Formula & Case & Theory & Remark & Result \\
\hline
atomic H on Cl/Ge(100)-(2×1) with a single Cl bonded to every dimer atom & coverage 0.78 per nm² & HSE06-D3//r2SCAN+rVV10 & not checked against measurements; distant slab atoms move, so it may depend on the cell's size; a bond of the surface opens & adsorption energy (negative if bound) -1.36 eV; adsorption energy (against half a free H2 molecule) 0.91 eV \\
undoped tetragonal ZrO2 (P42/nmc) with charge-uncompensated vacancies on 3.12% of O sites & clamped to the polar phase's (001) plane at -2% biaxial strain, in its own lowest orientation, Zr32O62 cell & r2SCAN+rVV10 & - & mean Born effective charge of Zr 5.38 e; mean Born effective charge of O -2.78 e \\
gas-phase reaction Ir(MeCp)(C2H4)2 → Ir(MeCp)(C2H4) + C2H4 & - & PBE0-D3(BJ) & - & shortest Ir-C distance to the leaving ligand in the reactant 2.100 Å; longest Ir-C distance to the leaving ligand in the reactant 2.106 Å; total Wiberg-Mayer bond order to the leaving ligand 1.17; Bader charge on the leaving ligand in the reactant -0.21 e; electronic dissociation energy to unrelaxed fragments 346 kJ/mol \\
Si-terminated Mo3Si(110) with one Mo atom 0.6 Å below the surface replaced by Zn & - & r2SCAN+rVV10 on rescaled rev-vdW-DF2 geometries & the same calculation in rev-vdW-DF2 missed its lab check on pure metals & substitution energy (Zn taken from solid Zn, Mo returned to solid Mo) 0.76 eV; segregation energy (from the like site 4.1 Å deep, negative if this site is favored) -0.96 eV \\
Si(110)/SiO2 interface & Si dangling bond (backed by three Si, a centre of the Pb family) near the interface, 0.9 Å into the Si from interface 2 & HISS & one site in one model; shallow levels aren't counted & stable charge with the Fermi level at the VBM of Si 1 e; stable charge with the Fermi level at the CBM of Si 0.00 e \\
clean cobalt (0001) surface & HfCl4 adsorbed on a full inhibitor layer of acetic acid (bound by AcOH → C2H3O2* + ½ H2; 6.8 per nm²), 1.47 nm² cell, gas at 10 Pa & transition-state theory on r2SCAN+rVV10 & not checked against measurements; with estimated vibrations & log10 of the equilibrium fractional coverage by the intact molecule, ignoring reactions (250 °C) -10.0 \\
4H-SiC(0001), with one H on each top Si atom & band of the Si-H stretch of SiH bonded to three C (the lower in wavenumber of 2 such; 2 modes per cell) at the reacting site after the step Si-H* + HfCl4 → Si-HfCl3* + HCl, 1.0 nm² cell & PBEsol & the product may have lower forms & mean length of the stretching bonds 1.547 Å \\
gas-phase reaction SiCl4 + H2O → SiCl3OH + HCl & - & r2SCAN-D4//ωB97X-D3(BJ) & the same calculation in ωB97M-V missed its lab check on activation energies & activation enthalpy at 298 K (from separated reactants, singlet path) 76.2 kJ/mol \\
amorphous In-Ga-Zn oxide (In:Ga:Zn = 1:2:1) & In atom (neighbours O at 2.10, 2.12, 2.15, 2.17, 2.20 and 2.37 Å; nearest metal Zn at 2.89 Å; 5.36 Å from the defect) at an O vacancy holding one H (charge 0; as H on metal; the missing O was bonded to 2 In and 1 Ga; nearest metals Zn at 1.7 Å, Ga at 1.9 Å, In at 2.4 Å, In at 2.5 Å and In at 3.8 Å) & HSE06 on r2SCAN geometries & a learned potential made the glass; it may ionize in a larger cell; this form is never the stable one in HSE06 & net s spin on the atom (in its PAW sphere) 0.006 electrons; net p spin on the atom (in its PAW sphere) 0.003 electrons; net d spin on the atom (in its PAW sphere) 0.001 electrons \\
substitutional F at the O site in low-density amorphous InGaZnO4 (ρ = 4.75 g/cm³) & at an O site originally bonded to Zn at 2.06 Å, In at 2.07 Å, In at 2.09 Å, Fermi level at the conduction band minimum, against ½F2 and ½O2 & HSE06 (relaxed in HSE06) & a learned potential made the glass; not checked against measurements; one site in one model & formation energy (charge +1) -0.90 eV; formation energy (charge -1) -1.10 eV \\
c-Si (Fd-3m) at a substitutional Sn doping level of 7.7×10²⁰ cm⁻³ (atomic fraction 1.56%) & periodic array of neutral dopants, at the undoped r2SCAN lattice, no spin-orbit coupling & HSE06 on r2SCAN geometries & not checked against measurements & number of free carriers per dopant in the host's bands 0.00; calculated band gap of the undoped host 1.142 eV; calculated gap between the doped cell's filled and empty bands (at the sampled k-points) 1.101 eV \\
near-interface V_O in a HfO2/SiO2/Si(110) heterostructure & 1.6 Å into the amorphous SiO2 from interface 2, the first interface of SiO2 with HfO2, at a site bonded to 2 Si & HSE06 & one site in one model; shallow levels aren't counted & stable charge across the gap of Si 0.00 e \\
OH-terminated amorphous HfO2 (6.7 OH nm⁻²) & reaction [CH3S]* + HfCp(NMe2)3 → NMe2* + [CH3S]Hf(C5H5)(NMe2)2 (HfCp(NMe2)3 = (cyclopentadienyl)tris(dimethylamido)hafnium) at a full inhibitor layer of methanethiol (bound by MeSH + OH* → CH3S* + H2O; 3.3 per nm²), less one molecule per cell,, 1.19 nm² cell, gas at 10 Pa & transition-state theory on rev-vdW-DF2//r2SCAN+rVV10 & not checked against measurements; one patch of a glass that a learned potential made; with estimated vibrations & log10 of the rate constant of the reaction from the adsorbed state in s⁻¹ (250 °C) -1.0 \\
c-boron nitride & copper interstitial, charge -1, no free-carrier scattering & r2SCAN + T-matrix and Boltzmann transport & this method missed its lab check on dopants that give free carriers; the defect's scattering is probably a little low & lattice thermal conductivity at 300 K (1e17 defects/cm³) 809 W/(m K); lattice thermal conductivity at 300 K (1e18 defects/cm³) 766 W/(m K); lattice thermal conductivity at 300 K (1e19 defects/cm³) 574 W/(m K); lattice thermal conductivity at 300 K (1e20 defects/cm³) 247 W/(m K) \\
aqueous cleavage of the Si-O bond of Si(CH2Cl)(OH)2-OSiH3 (a cluster model of a low-k film or a silane's monolayer) by H3PO4 & 3 further explicit waters, etchant at 1 mol/L, associative path & ωB97M-V/C-PCM//B3LYP-D4 & this method missed its lab check; the change with temperature is unreliable & log10 of the Eyring rate per bond in s⁻¹ (80 °C, 1 mol/L of etchant) -1.2; log10 of the Eyring rate per bond in s⁻¹ (160 °C, 1 mol/L of etchant) -0.8 \\
amorphous SiO2 with 4.1 OH per nm² & (2,4-dimethylpentadienyl)(ethylcyclopentadienyl)ruthenium adsorbed on a full inhibitor layer of trimethoxy(propyl)silane (bound by Si(nPr)(OMe)3 + H* → SiC5H13O2* + CH4O; 2.8 per nm²), less one molecule per cell,, 1.45 nm² cell & r2SCAN+rVV10 & one patch of a glass that a learned potential made; the slab has a lower form & shortest distance from the molecule's H to the surface's O 2.37 Å; height of the precursor's Ru above the undisturbed layer's top heavy atom 0.1 Å; net Bader charge of the adsorbed molecule 0.02 e \\
elementary step Si2H6* → SiH3SiH2* + H* on NiSi(111) (Ni/Si termination, Si precoverage 2.6 nm⁻²) & 1.16 nm² cell & rev-vdW-DF2 & - & Si-H distance in the transition state (breaking bond) 1.70 Å; magnitude of the transition state's imaginary frequency (rigid slab) 93 cm-1; net Bader charge on the adsorbate in the transition state -0.04 e; zero-point correction to the forward barrier -0.03 eV \\
single F-for-Ti substitution 1.0 Å under the terminating Si plane of C54 TiSi2(111) & axes a < b < c, F relaxes off the site & r2SCAN+rVV10 on rescaled rev-vdW-DF2 geometries & the same calculation in rev-vdW-DF2 missed its lab check on pure metals; the clean surface is partly reconstructed & substitution energy (F taken from gaseous HF minus ½ H2, Ti returned to solid Ti) 1.40 eV; segregation energy (from the like site 4.7 Å deep, negative if this site is favored) -3.16 eV \\
TiCl2* + H* → TiCl* + HCl* on TiN(100) (N/Ti termination) & - & rev-vdW-DF2 & this method missed its lab check; the saddle is only one stage's, and another may be higher; freeing the products takes more than this barrier; DFT didn't follow the whole path; a reactant or product has no intact minimum & activation barrier from the separately adsorbed reactants 2.73 eV \\
reaction HCOOH* + F* → HCOO* + HF* on the Ir(111) surface & - & r2SCAN+rVV10//rev-vdW-DF2 & not checked against measurements & reaction energy (each species adsorbed separately) -0.54 eV \\
Ruddlesden-Popper Sr3Hf2O7 & stress-free, space group Cmc21, the ideal Ruddlesden-Popper cell's axes a ≤ b, single domain at 0 K and fixed strain & LDA & not checked against measurements & lowest principal static permittivity 17.0; middle principal static permittivity 23.0; highest principal static permittivity 29.7 \\
Al(CH3)2 adsorbed on the mixed aluminum/nickel-terminated (110) face of NiAl already covered with 8.5 CO species per square nanometer & 0.94 nm² cell & optB88-vdW//rev-vdW-DF2 & the same calculation in rev-vdW-DF2 missed its lab check on clean surfaces & formation energy (against Al(s), CH4(g) and H2(g)) 0.19 eV \\
transformation of Si(CH3)3(OSiH3) + H3PO4 into Si(CH3)3(OP(O)(OH)2) + SiH3(OH) with H2O as the solvent & undissociated molecules at 1 mol/L in pure water, no explicit solvent & ωB97M-V/SMD//B3LYP-D4 & checked against only a few measurements & Gibbs energy of reaction at 25 °C -2.2 kJ/mol; electronic energy of reaction -6.3 kJ/mol \\
amorphous In-Ga oxide (In:Ga = 3:1) & In atom (bonded to 6 O; to 5 O without the defect; 3.07 Å from the defect) at an O vacancy (charge +2; the missing O was bonded to 2 In and 1 Ga; nearest metals In at 2.1 Å, Ga at 2.4 Å, In at 2.8 Å, In at 3.1 Å and In at 3.5 Å) & r2SCAN & such values missed their lab check, which had only other elements; a learned potential made the glass; includes a lasting rearrangement of the glass & quadrupole coupling C_Q of ¹¹⁵In 222 MHz; field-gradient asymmetry η 0.50 \\